With r2SCAN+rVV10, we obtain for Zr3CdN (Pmmm, No. 47) an atomic volume of 18.5 A^3/atom. Calculations on InAu (I4_1/amd, No. 141) with PET-MAD-S 1.6 (machine-learned potential) yield an atomic volume of 19.9 A^3/atom.